When a surface Cu atom (bonded to H and O, and to Si of the adsorbate; 0.6 Å below the adsorbate-free surface's top heavy atom; one of 2 alike) beside reacted Si2H6 (split into SiH3 (on Cu and O) and SiH3 (on Cu)) on clean Cu2O(111) (areal coverage of 0.81 per square nanometer) is calculated with r2SCAN ΔSCF on r2SCAN+rVV10 geometries (remark: its lab check passed, but had no case like this; another termination may be more stable; the surface is metastable, as it has a lower form; includes a rearrangement of the slab; other products may be lower; less sure for a transition metal in a compound), the Cu 2p3/2 BE shift from the substrate signal is 0.90 eV, the initial-state contribution to the Cu 2p3/2 core-level shift relative to the substrate peak is 0.64 eV and the core-hole screening contribution to the Cu 2p3/2 BE shift relative to the substrate signal is 0.26 eV.
We ran rev-vdW-DF2 on the band of the antisymmetric La-O stretch of O bonded to three La and Si (mixed with the skeletal bend at Si bonded to three C and O; skeletal bend at La bonded to six O; one mode per cell) at the reacting site after the step O-H* + SiMe3(NMe2) → O-SiMe3* + HNMe2 on hydroxylated hexagonal La2O3(0001), with 10.0 OH per nm² (1.2 nm² cell) (remark: such values missed their lab check in r2SCAN+rVV10; one of several forms of this termination; the product may have lower forms; less sure, as it couples to atoms that were held) and found that its ω_harm is 307 cm-1.
When the dissociation of adsorbed Ni(CH2CHCH2)2 into adsorbed Ni(CH2CHCH2)(CH2CCH2) and H on the Cl-covered, Si-terminated NiSi2(111) surface (7.8 Cl nm⁻²) (surface cell area 1.15 nm²) is calculated with RPBE//rev-vdW-DF2 (remark: the surface itself rearranges; the layer rearranges into a higher form than its reference, and a lower one may exist; it binds differently on the clean surface), the ΔEa,app (covered − clean), with gas-phase reference states is 4.11 eV.
We ran PBEsol on HSE06 geometries on a Cl–Zr defect pair (Cl_O–Zr_Al) in alpha-alumina (charge 0, spin 1, about C1 symmetry, nucleus: Zr with 5 O at 2.11 to 2.31 Å and 1 Cl at 2.35 Å, part of the defect and with the most spin) (remark: not checked against measurements; the ground state is unsure) and found that its ⁹¹Zr nuclear quadrupole coupling constant (NQCC) is 52.6 MHz.
When an O atom (bonded to 2 In and 1 Zn; 2.95 Å from the defect) at an O vacancy with one H 2.3 Å away (charge +1; as H on metal; the missing O was bonded to 1 In, 1 Ga and 2 Zn; the metals nearest to the vacant site are Ga at 2.0 Å, Zn at 2.2 Å, Zn at 2.4 Å, In at 3.0 Å and Ga at 3.1 Å) in amorphous InGaZnO4 is calculated with r²SCAN (remark: such values missed their lab check; a learned potential made the glass), the NQCC C_Q for ¹⁷O is 5.25 MHz and the EFG asymmetry parameter η is 0.86.
We ran HSE06 on r2SCAN geometries on a Zn atom (bonded to 4 O; 4.00 Å from the defect) at an O vacancy holding one H (charge +1; as H on metal; the missing O was bonded to 3 In and 1 Zn; nearest metals Zn at 1.9 Å, In at 2.1 Å, In at 2.2 Å, In at 2.8 Å and Zn at 3.0 Å) in amorphous mixed oxide of indium, gallium and zinc in the atomic proportions 5:1:3 (remark: such values missed their lab check; a learned potential made the glass) and found that its ⁶⁷Zn NQCC (C_Q) is 32.8 MHz.
We ran rev-vdW-DF2 on Ga_Si defect 4.5 Å beneath the Mo/Si-terminated tetragonal MoSi2(110) surface (remark: this method missed its lab check on pure metals) and found that its E_form(Ga_Si) with respect to GaH3(g) − 3/2 H2(g) and solid Si is -0.87 eV.
We ran transition-state theory on PBEsol on a single Hf adatom at an A step (with a square microfacet) of Hf(0001) (remark: the same calculation in r2SCAN+rVV10 missed its lab check on barriers; the search for paths was incomplete) and found that its hopping rate per path along the step edge, at its foot, at 25 °C is 5.5 s⁻¹, its hopping rate per path along the step edge, at its foot, at 100 °C is 1200 s⁻¹, its hopping rate per path along the step edge, at its foot, at 250 °C is 560000 s⁻¹ and its hopping rate per path along the step edge, at its foot, at 400 °C is 1.7e+07 s⁻¹.
When the reaction Ru(PhEt)(chd)* → Ru(PhEt)* + chd* on Ru(10-11) (PhEt: ethylbenzene, chd: 1,3-cyclohexadiene) is calculated with harmonic transition-state theory on optB88-vdW//rev-vdW-DF2 (remark: the same calculation in rev-vdW-DF2 missed its lab check on barriers; only an estimate, as no saddle converged), the log10(k_rev/s⁻¹) at 300 °C, per site at unit coverages is -32.2 and the log₁₀ of the surface reaction probability per collision from the gas phase at 300 °C is -6.9.
When an ordered monolayer of the thiol C18H38S (R-SH → RS* + ½ H2, R = octadecyl) on clean RuAl(110) surface (1-molecule cell, 3.99 molecules/nm²) is calculated with optB88-vdW on rev-vdW-DF2 geometries (remark: this kind of calculation missed its lab check; r2SCAN+rVV10's magnetism here may be an artefact; such changes were mostly too negative; noisy by about 0.05 eV), the work function shift relative to the uncoated surface is -1.20 eV.
When a Zn atom (with a share of the trapped electrons; neighbours O at 1.96, 2.03 and 2.06 Å; nearest metal Zn at 2.50 Å; 1.63 Å from the defect) at an O vacancy (charge 0; the missing O was bonded to 1 In and 2 Zn; nearest metals Zn at 1.6 Å, Zn at 1.6 Å, In at 2.1 Å, Zn at 2.8 Å and In at 3.0 Å) in amorphous mixed oxide of indium, gallium and zinc in the atomic proportions 1:1:2 is calculated with LAK on r2SCAN geometries (remark: such values missed their lab check; a learned potential made the glass), the ⁶⁷Zn NQCC (C_Q) is 18.8 MHz and the EFG asymmetry parameter η is 0.49.
We ran HSE06 (relaxed in HSE06) on hydrogen interstitial defect in amorphous In-Ga-Mg oxide of metal composition In:Ga:Mg = 1:1:1 (site mean) (remark: a learned potential made the glass; not checked against measurements; the RPA puts such levels lower in energy; some of its traps are shallow in r2SCAN, and may ionise in a larger cell) and found that its transition level (+/−) below Ec is -0.22 eV and its depth of the ε(+1/-1) transition level below the CBM, after any downhill hop at each charge is -0.27 eV.